Computed values

| crystal | space group | case | theory | result |
|---|---|---|---|---|
| tetragonal strontium metaniobate | P4/mmm | biaxial ε_∥ = +1.5%, (001) plane | DFT-PBEsol | energy relative to the unstrained cell 7.239 meV/atom; mean in-plane stress, positive in tension 5.878 GPa |
| monoclinic W-Mo compound W5Mo3 | P2 | at a pressure of 12 GPa | rSCAN | density of states within about 0.2 eV of the Fermi level 0.455 states/eV per atom |
| monoclinic ReWS3Te | P2_1/m | - | DFT (LDA) | density of states within about 0.4 eV of the Fermi level 0.381 states/eV per atom |
| orthorhombic AlB2N3 | Cmc2_1 | biaxial ε_∥ = +1.6%, (010) plane | DFT-r2SCAN | electron effective mass 0.89 m_e |